MgCuO2 (space group P4/mmm)
functional: PBE+D3(BJ)
remark: without LO-TO splitting
highest-frequency Γ mode without LO–TO splitting: 717 1/cm

tetragonal K₃SbBi₂O₉ (space group No. 123)
functional: PET-OMat-S (machine-learned potential)
remark: without LO-TO splitting
highest-frequency Γ mode without LO–TO splitting: 600 1/cm

trigonal InBNAs (space group No. 156)
functional: MACE-MPA-0 (machine-learned potential)
remark: without LO-TO splitting
highest-frequency Γ mode without LO–TO splitting: 558 1/cm

orthorhombic CdZnSeTe (space group No. 25)
functional: PBE+D3(BJ)
remark: without LO-TO splitting
highest-frequency Γ mode without LO–TO splitting: 186 1/cm

In2GaAs3 (space group I-4m2), +1.2% biaxial strain in the (001) plane
functional: PBE+D4
remark: without LO-TO splitting
highest-frequency Γ mode without LO–TO splitting: 240 1/cm

tetragonal SrCu₂S₂ (space group No. 139)
functional: PET-OMat-S (machine-learned potential)
remark: without LO-TO splitting
highest-frequency Γ mode without LO–TO splitting: 295 1/cm

cubic Al₂Au (space group No. 225), at the lattice parameters of Al₂Cu
functional: PBEsol
remark: without LO-TO splitting
highest-frequency Γ mode without LO–TO splitting: 345 1/cm

L12 Ag₃Au (space group No. 221), at the lattice parameters of Ag₃In
functional: WC
remark: without LO-TO splitting
highest-frequency Γ mode without LO–TO splitting: 159 1/cm